Simulation summary

Sr₂Pt₃O₈ (R3̄m), (0001)-oriented surface, outermost layer Sr, subsurface 3 O, from the bulk band edges by DFT (r2SCAN) → CBM depth below vacuum 1.09 eV